First-principles data

rev-vdW-DF2 predicts that AlH2Cp adsorbed on Al/Rh-terminated RhAl(110) (remark: some starts fell apart, so it may be short-lived) has a smallest bond length between Al of the adsorbate and Rh of the surface of 2.47 angstrom, a minimum Al-Al bond length between adsorbate and surface of 2.61 angstrom, a smallest bond length between C of the adsorbate and Rh of the surface of 2.25 angstrom, a smallest bond length between C of the adsorbate and Al of the surface of 2.28 angstrom, a smallest bond length between H of the adsorbate and Rh of the surface of 1.66 angstrom and a d_max(C-C) within the adsorbate of 1.51 angstrom.
rev-vdW-DF2 gives atomic Al adsorbed on Rh(211) a smallest bond length between Al of the adsorbate and Rh of the surface of 2.48 angstrom.